At the HSE06 on r²SCAN geometries level, an O atom (bonded to 1 In, 1 Ga and 2 Zn; to 1 Ga and 2 Zn without the defect; 3.51 Å from the defect) at an O vacancy holding two H (charge +2; as one H on metal and a hydroxyl; the missing O was bonded to 3 In; nearest metals In at 2.1 Å, In at 2.5 Å, Zn at 2.8 Å, In at 2.9 Å and Zn at 3.4 Å) in a-In–Ga–Zn–O with cation ratio In:Ga:Zn = 4:2:3 (remark: such values missed their lab check; a learned potential made the glass) shows a quadrupole coupling C_Q of ¹⁷O of -3.02 MHz.

At the LAK on r²SCAN geometries level, an O atom (bonded to 1 In, 1 Ga and 1 Zn; 2.73 Å from the defect) at an O vacancy holding one H (charge -1; as H on metal; the missing O was bonded to 1 In, 1 Ga and 2 Zn; nearest metals Zn at 1.8 Å, In at 2.0 Å, Ga at 2.2 Å, Zn at 2.3 Å and In at 3.4 Å) in amorphous InGaZnO4 quenched at 270 K/ps (remark: such values missed their lab check; a learned potential made the glass; it may ionize in a larger cell; metals trap two of the electrons, and in HSE06 such forms are almost never as stable as charge +1; includes a lasting rearrangement of the glass) shows a quadrupole coupling C_Q of ¹⁷O of 5.21 MHz.

At the r2SCAN meta-GGA level, an O atom (bonded to 3 Ga and 1 Zn; to 2 Ga and 1 Zn without the defect; 3.16 Å from the defect) at an O vacancy holding one H (charge +1; as H on metal; the missing O was bonded to 1 In and 2 Ga; nearest metals Ga at 1.8 Å, In at 2.1 Å, Ga at 2.8 Å, Ga at 3.2 Å and Ga at 3.2 Å) in a-In–Ga–Zn–O with cation ratio In:Ga:Zn = 1:3:2 (remark: such values missed their lab check; a learned potential made the glass; the sign means little, as η is near 1) shows a quadrupole coupling C_Q of ¹⁷O of -3.81 MHz and a field-gradient asymmetry η of 0.93.

At the r2SCAN meta-GGA level, an O atom (bonded to 3 In and 1 Zn at 1.95 to 2.26 Å) in amorphous In-Ga-Zn oxide (In:Ga:Zn = 2:1:2) (defect-free, quenched sample 2) (remark: such values missed their lab check; a learned potential made the glass) shows a quadrupole coupling C_Q of ¹⁷O of 1.97 MHz and a field-gradient asymmetry η of 0.63.

According to HSE06 on r²SCAN geometries, an O atom (bonded to 4 In; 3.02 Å from the defect) at an O vacancy holding one H (charge +1; as H on metal; the missing O was bonded to 3 In; nearest metals In at 1.9 Å, In at 2.0 Å, In at 2.9 Å, In at 3.6 Å and In at 3.7 Å) in amorphous form of In2O3 (remark: such values missed their lab check; a learned potential made the glass) has a quadrupole coupling C_Q of ¹⁷O of 3.03 MHz.

According to HSE06 on r²SCAN geometries, an O atom (bonded to 3 In and 1 Zn; 2.70 Å from the defect) at an O vacancy (charge +2; the missing O was bonded to 4 In; nearest metals In at 2.3 Å, In at 2.5 Å, In at 2.6 Å, In at 2.7 Å and Zn at 3.2 Å) in a-InZnO (In:Zn = 5:1) (remark: such values missed their lab check; a learned potential made the glass) has a quadrupole coupling C_Q of ¹⁷O of -2.63 MHz.

According to HSE06 on r²SCAN geometries, an O atom (bonded to 3 In and 1 Ga; 3.72 Å from the defect) at interstitial H (charge +1; as a hydroxyl; nearest metals Zn at 2.4 Å, In at 2.5 Å, In at 2.8 Å, In at 3.0 Å and In at 3.1 Å) in a-In–Ga–Zn–O with cation ratio In:Ga:Zn = 5:1:3 (remark: such values missed their lab check; a learned potential made the glass; the sign means little, as η is near 1) has a quadrupole coupling C_Q of ¹⁷O of -2.71 MHz.

At the LAK on r²SCAN geometries level, an O atom (bonded to 3 In and 1 Zn; 3.29 Å from the defect) at an O vacancy (charge 0; the missing O was bonded to 2 In and 2 Zn; nearest metals In at 1.8 Å, Zn at 2.0 Å, Zn at 2.1 Å, In at 2.4 Å and Zn at 3.2 Å) in a-In–Ga–Zn–O with cation ratio In:Ga:Zn = 3:1:1 (remark: such values missed their lab check; a learned potential made the glass) shows a quadrupole coupling C_Q of ¹⁷O of -2.06 MHz.